| compound | symmetry | system | functional | remark | result |
|---|---|---|---|---|---|
| decomposition of surface-bound SiCl3N(CH3)2 to surface-bound N(CH3)2 and SiCl3 on silicon-terminated NbSi2(10-12) | - | - | optB88-vdW//rev-vdW-DF2 | the same calculation in rev-vdW-DF2 missed its lab check | activation barrier from the adsorbed reactant 1.22 eV; energy of the transition state relative to the gas-phase reactant 0.39 eV |
| a-SiO2 (4.1 OH/nm²) | - | reaction O-H* + MoO2Cl2 → O-MoO2Cl* + HCl at a full inhibitor layer of pinacolborane (bound by HBpin + H* → BC6H12O2* + H2; 2.8 per nm²), 1.45 nm² slab cell, gas phase at 10 Pa | transition-state theory on optB88-vdW//r2SCAN+rVV10 | not checked against measurements; one patch of a glass that a learned potential made; the reference layer relaxed to a lower form; the slab has a lower form; with estimated vibrations | Arrhenius activation energy of the reaction from the adsorbed state (400 °C) 1.75 eV; log10 of the rate constant of the reaction from the adsorbed state in s⁻¹ (400 °C) -0.8; log10 of the reverse rate constant in s⁻¹ (400 °C) 11.8; log10 of the reaction probability per collision (400 °C) -13.8 |
| a-HfO2 (6.7 OH/nm²) | - | reaction [C4H9S]* + MoO2Cl2 → Cl* + [C4H9S]MoO2Cl at a full inhibitor layer of butanethiol (bound by BuSH + OH* → C4H9S* + H2O; 3.3 per nm²), less one molecule per cell,, 1.19 nm² slab cell, gas phase at 10 Pa | transition-state theory on HSE06-D3(BJ)//r2SCAN+rVV10 | not checked against measurements; one patch of a glass that a learned potential made; with estimated vibrations | Arrhenius activation energy of desorption of the gaseous product (400 °C) 1.42 eV; log10 of the rate constant of desorption of the gaseous product in s⁻¹ (400 °C) 9.3 |
| CHNH* fragmentation step giving CH* + NH* on a θ-CuAl2(001) slab terminated by Al | - | - | rev-vdW-DF2 | not checked against measurements | reaction energy (each species adsorbed separately) -1.43 eV |
| pristine (111) facet of Cu | - | ordered monolayer of the phosphonic acid C18H39O3P (R-PO(OH)2 → RPO3* + H2, R = octadecyl) | r2SCAN+rVV10 on rev-vdW-DF2 geometries | not checked against measurements; a small difference, which magnifies errors | reaction energy per added molecule (on going from 3.64 to 4.55 per nm², negative if favourable) -4.0 eV |
| Langmuir–Hinshelwood reaction between Al(CH3CH(CH2)CH3)2* and Ti(CH3)Cl3* giving Al(CH3CH(CH2)CH3)2Cl* and Ti(CH3)Cl2* on an Al-terminated γ-TiAl(110) slab | - | - | rev-vdW-DF2 | this method puts whole depositions too far uphill | reaction energy (each species adsorbed separately) 0.32 eV |
| 4H-SiC (P63mc) with P on 2.08% of the C sites (1.0×10²¹ cm⁻³) | - | periodic array of neutral dopants, site beside 4 Si (hexagonal), at the undoped r2SCAN lattice, site symmetry 3m, no spin-orbit coupling | HSE06 on r2SCAN geometries | not checked against measurements; another form is close in energy, and other methods may prefer it | Fermi level above the conduction band edge (undoped host with as many electrons in rigid bands) 0.329 eV; density of states at the Fermi level (undoped host with as many electrons in rigid bands) 6.5e+21 per eV per cm³ |
| bare W(110) | - | O atom (in C5MoO5; bonded to C, and to 2 W of the surface) of the adsorbed product of the step Mo(CO)6 → Mo(CO)5* + CO*, coverage 0.88 per nm² | PBEsol ΔSCF on r2SCAN+rVV10 geometries | not checked against measurements; the product may have lower forms | core-level O 1s binding-energy shift (relative to O bonded to C in gaseous hexacarbonylmolybdenum, after adding the adsorbate-free surface's work function) -3.24 eV |
| interstitial N at the coincidence interface of C54 TiSi2(001) with bcc Ta(110) | - | one solute atom every 1.18 nm², tantalum strained 1.6% and 0.2% to fit a 6:15 ratio of surface cells at 10.7° rotation, in the setting with a shortest and c longest | r²SCAN | this method missed its lab check; an idealized interface, with no sites tried inside the Ta; the conductor would break within itself first | Rice-Wang change in the work of separation per solute atom (negative if embrittling) (solute on the Ta fracture surface) -0.61 eV; change in the work of separation per area (solute on the Ta fracture surface) -0.08 J/m² |
| an interstitial O2 molecule in amorphous In-Ga-Zn oxide (In:Ga:Zn = 5:1:3) | - | at a site beside a void where it rests at charge 0 as a triplet O2 molecule, with O bonded to no metal, and O bonded to no metal | HSE06 (relaxed in HSE06) | a learned potential made the glass; not checked against measurements, and a related check on crystals missed; one site in one model | effective correlation energy U 0.41 eV |
| fluorinated α-Al2O3(0001) with 10.2×10¹⁴ F/cm² | - | reaction Al* + 3 F* + 2 Si(CH3)3(OCH3)(g) → Al vacancy + AlF(OCH3)2(g) + 2 SiF(CH3)3(g) at a top Al atom (originally bonded to 3 F and 3 O), rebuilt surface geometry, in-plane cell area 1.37 nm² | r2SCAN+rVV10 | this method missed its lab check on which materials etch; the starting site has a lower form; the surface has many rebuilt forms, and lower ones may exist | overall reaction energy per atom removed 4.64 eV |
| SiHBr3 adsorbed on the Si-terminated (112) surface of tetragonal WSi2 | - | - | optB88-vdW//rev-vdW-DF2 | the same calculation in rev-vdW-DF2 missed its lab check | adsorption energy (negative if bound) -0.62 eV; formation energy (against HBr(g), SiH4(g) and H2(g)) -2.98 eV |
| Si | - | interstitial Ca, charge +1, spin 1/2, about C3v symmetry, nucleus: Si with 4 Si at 2.31 to 2.51 Å and 1 Ca at 2.55 Å, 2.55 Å from the atom with the most spin | DD-PBE0 on HSE06 geometries | probably depends on the cell's size | net spin on the atom (in its Voronoi cell) 0.022 electrons |
| the gas-phase ion-pair formation e⁻ + InCl3(OH2) → InCl3⁻ + H2O⁺ + e⁻ | - | - | r2SCAN-D4//ωB97X-D3(BJ) | not checked against measurements | thermochemical threshold energy at 0 K 10.65 eV |
| the gas-phase reaction Ru(chd)(CO)2 + SiF(OH)(OSiH3)2 → RuH(OSiF(OSiH3)2)(chd)(CO)2 | - | second reactant: a molecular model of a silanol beside a fluoride; surface modeled: silica; chd: 1,3-cyclohexadiene | ωB97M-V//ωB97X-D3(BJ) | not checked against measurements; part of the path wasn't followed, so the barrier may be higher | activation enthalpy at 298 K (from separated reactants, singlet path) 55.2 kJ/mol |
| HfSiO4 in non-crystalline form | - | reaction Hf-O + NH3 → Hf-NH2 + H-O of one molecule with one Hf-O bond, for cleavage of one 1.93 Å bond selected for a low transition-state energy, where the attacked Hf has 6 O neighbors and the departing O has 2 Hf neighbors, with an Hf–O–Hf angle of 144° | rev-vdW-DF2 on r2SCAN+rVV10 geometries | not checked against measurements; a learned potential made the glass; other bonds change too; the search is unsure in glasses with a metal | energy of the molecule beside the bond before it reacts (relative to the free gas and the empty glass) -0.60 eV |
| AlN | P6_3mc | ordered substitutional alloy with P occupying 1/8 of the N sites, hexagonal wurtzite, P3m1-symmetric Al8N7P cell with no net charge, shear deformation in the (10-10)[-12-10] system, otherwise stress-free | GGA-PBEsol | - | true shear stress (at 1.4% shear strain) 1.36 GPa; true shear stress (at 3.5% shear strain) 3.36 GPa; true shear stress (at 7% shear strain) 6.47 GPa; true shear stress (at 10.5% shear strain) 9.09 GPa; true shear stress (at 14% shear strain) 10.9 GPa; true shear stress (at 15.8% shear strain) 11.4 GPa |
| NH/NiAl(100) adlayer system with Al termination | - | lateral cell area: 1.0 nm² | RPBE//rev-vdW-DF2 | not checked against measurements; the surface itself rearranges; lies above a mixture of thinner and denser layers in rev-vdW-DF2; may be far too high, as forms that rebuild the surface were set aside | mean formation energy per adsorbate (10.0 per nm², against NH3(g) and H2(g)) -0.60 eV |
| K–Ti pair (neutral atoms, isolated) | - | lowest state found, referenced to the free atoms | scalar-relativistic ωB97M-V | not checked against measurements | interaction energy (0.2 Å apart) 8079.8 eV; interaction energy (0.25 Å apart) 5157.4 eV; interaction energy (0.3 Å apart) 3393.1 eV; interaction energy (0.35 Å apart) 2324.0 eV; interaction energy (0.4 Å apart) 1641.7 eV; interaction energy (0.45 Å apart) 1190.4 eV |
| gas-phase reaction RhCp(CO)(NMe3) → RhCp(CO) + NMe3 | - | - | a collision-limit estimate on r2SCAN-D4//PBE0-D3(BJ) | not checked against measurements; the program warned about an electronic state; a ground state's spin is unsure | log10 of an upper bound on the high-pressure rate constant in s⁻¹ (200 °C) 3.5; log10 of an upper bound on the high-pressure rate constant in s⁻¹ (300 °C) 6.2; log10 of an upper bound on the high-pressure rate constant in s⁻¹ (400 °C) 8.1 |
| gaseous SCl3 | - | name: sulfur trichloride | ωB97X-D3(BJ) | - | harmonic wavenumber (mode 1 of 6 in ascending order) 135 cm-1; harmonic wavenumber (mode 2 of 6 in ascending order) 200 cm-1; harmonic wavenumber (mode 3 of 6 in ascending order) 204 cm-1; harmonic wavenumber (mode 4 of 6 in ascending order) 271 cm-1; harmonic wavenumber (mode 5 of 6 in ascending order) 352 cm-1; harmonic wavenumber (mode 6 of 6 in ascending order) 559 cm-1 |
| Al–Sr pair (neutral atoms, isolated) | - | lowest state found, referenced to the free atoms | scalar-relativistic r2SCAN | not checked against measurements | interaction energy (0.5 Å apart) 1028.2 eV; interaction energy (0.6 Å apart) 582.3 eV; interaction energy (0.7 Å apart) 349.1 eV; interaction energy (0.8 Å apart) 225.5 eV; interaction energy (0.9 Å apart) 153.9 eV; interaction energy (1 Å apart) 107.6 eV |
| Ag_4 cluster on 1L-WSe2 | - | lowest-energy 3D or upright configuration | r2SCAN+rVV10 | - | shortest Ag-Ag distance within the cluster 2.62 Å; shortest distance to a surface Se atom 2.63 Å; net Bader charge on the cluster 0.22 e; net Hirshfeld spin moment on the cluster 0.0 μB; adhesion energy against the free cluster frozen in this shape (positive if bound) 1.72 eV |
| gas-phase reaction MoOCl4 + Si(OH)(CH3)(OSiH3)2 → Mo(OSi(CH3)(OSiH3)2)(OH)Cl4 | - | second reactant: a molecular model of a silanol beside a methyl; surface modeled: a low-k organosilicate | ωB97M-V//ωB97X-D3(BJ) (ωB97X-V for some structures) | not checked against measurements | activation enthalpy at 298 K (from separated reactants, singlet path) 94.5 kJ/mol |